Computed values

## TlInS (Cmcm, no. 63), -2.4% biaxial strain in the (001) plane
DFT-PBEsol results
density of states within about 0.2 eV of the Fermi level: 0.198 states/eV per atom
energy relative to the unstrained cell: 8.785 meV/atom
mean in-plane stress, positive in tension: -2.402 GPa

## RbF₂ (I4/mmm, no. 139), on the lattice of CsF2
MS1 results
density of states within about 0.2 eV of the Fermi level: 1.488 states/eV per atom
mean Fermi velocity: 1.078 10⁵ m/s